reactant complex of the gas-phase reaction Hf(CH3O)3Cp + Si(NH2)4 → Hf(CH3O)3(NH2) + Si(NH2)3(cyclo[CHCHCHCHCH]), singlet; second reactant: a molecular model of an amino group; surface modeled: silicon nitride; PBE0-D3(BJ)//ωB97X-D3(BJ) (remark: not checked against measurements); enthalpy change from the free reactants at 298 K: -46.9 kJ/mol
precursor complex in the gas-phase ligand metathesis of AlH(CH₃)₂ with AlI₃ giving AlH(CH₃)I and Al(CH₃)I₂, spin multiplicity 1; ωB97M-V//ωB97X-D3(BJ) (remark: not checked against measurements); enthalpy change from the free reactants at 298 K: -134.7 kJ/mol
intermediate of the gas-phase silylation RhCp(CO)2 + SiH4 → Rh(SiH3)(CO)2 + CpH, multiplicity 1, with Rh–C (breaking) and Rh–Si (forming) as its only reacting bonds; PW6B95-D3(BJ)//ωB97X-D3(BJ) (remark: not checked against measurements); enthalpy change from the free reactants at 298 K: 75.5 kJ/mol
complex of SiH(CH₃)₃ with AlH₂(CH₃) formed when Si(CH₃)₄ and AlH₃ exchange ligands in the gas phase, spin multiplicity 1; PBE0-D3(BJ)//ωB97X-D3(BJ) (remark: not checked against measurements); enthalpy change from the free reactants at 298 K: -40.3 kJ/mol